Calculated properties

[DFT-HSE06] strontium metatantalate (P-31m, No. 162), (11-20) facet, film 10.6 angstroms in thickness: electron affinity = 2.78 eV
[r²SCAN+SOC] Pt2Sn (I4/mmm), (100) surface, 3.9 Å film: N(E) within ~0.2 eV of EF = 0.449 states/eV per atom
[DFT-HSE06] CsRbHgTe (P4_222, No. 93): mean atomic volume = 44.0 A^3/atom
[vdW-DF2] face-centered cubic platinum, substitutional iron, substitution level 1/27 (remark: doubtful): N(E) within ~0.4 eV of EF = 1.607 states/eV per atom, net μ_spin per cell = 6.439 Bohr magnetons